DFT results

Task: estimate the PET-MAD-S 1.6 (machine-learned potential) result for the (100) surface of NbV6Mo2 [C2/m] (9.1 Å film).
Answer: surface energy σ 2.97 J/m^2

Q: What does PET-OMat-S (machine-learned potential) give for the (10-11) surface of TaCo6Si6 [P6/mmm] (7.3 Å film)?
A: The surface energy σ is 1.96 J/m^2.

Q: What does r2SCAN+SOC give for a (110)-oriented C₃Ti₂Zr surface [I4/mmm] (t_film = 8.9 Å) (remark: doubtful: it includes the strain energy of another functional's geometry)?
A: The surface energy σ is 1.61 J/m^2.

Q: What does DFT-PBEsol give for a (110)-oriented Pt₄Rh surface [I4/m] (t_film = 4.4 Å)?
A: The surface energy σ is 2.51 J/m^2.